DFT results

Calculations on the (001) face of sylvite (KCl) (slab thickness = 15.6 Å) with DFT (PBE) yield a calculated smallest direct gap of 5.163 eV. Experimentally, bulk KCl (NaCl type, Fm-3m) has a band gap of 8.5 eV. With DFT (r2SCAN), we obtain for Hf3Nb5C5N3 (Amm2, #38) a density of 10.01 g/cm³, a mean distance to the nearest neighbour of 2.225 Å, a lattice constant a of 4.493 Å, a lattice constant b of 6.377 Å, a lattice constant c of 12.77 Å and a mean distance from N to its 6 nearest neighbours of 2.265 Å. With hybrid DFT (HSE06), we obtain for the (110) face of CdO (F-43m, #216) (slab thickness = 3.6 Å) an electron affinity of 4.3 eV. With DFT (PBEsol), we obtain for MnCdV2O7 (C2, #5) (remark: not the ground state) a largest spin moment on one atom of 3.966 μB. With DFT (PBE), we obtain for neutral Li_i in ScInSiGeO7 (P1, #1) (cell size N_atoms = 33) a largest shift of a host atom of 0.534 Å. With PBE+D3(BJ), we obtain for a sheet of Zr2Sn2SSe7 (Cm) (1 layer) a density of states within about 0.2 eV of the Fermi level of 0.188 states/eV per atom. Calculations on Cl_S in Sb2STe2 (R3m, #160) (1 out of 7) with SCAN yield a calculated widest gap near the Fermi level of 0.306 eV and a calculated gap between filled and empty levels of 0.000 eV. With vdW-DF-cx, we obtain for the (010) face of CrTiHfN3 (Imm2, #44) (slab thickness = 8.6 Å) (remark: doubtful: it includes the strain energy of another functional's geometry) a surface energy of 1.6 J/m2. With PBE0@PBE, we obtain for a (110) film of GaP (about 10 Å thick, with As for the outermost P) an ionization energy of 5.8 eV. With DFT (PBE), we obtain for Zr_Hf (site 1 of 3) in Hf5TiN6 (P4/mmm, #123) (20% Zr-doped) a density of states within about 0.4 eV of the Fermi level of 0.337 states/eV per atom. Calculations on W2CrMoO12 (Imm2, #44) with LAK (remark: doubtful: it includes the strain energy of another functional's geometry) yield an energy of mixing from WMoO6 and WCrO6 in the Imma structure of 4.446 meV/atom. Calculations on Sn_Mo (site 2 of 2) in WMoTe2SSe (P1, #1) (1 out of 4) with rev-vdW-DF2 yield a substitution energy of 3.5 eV.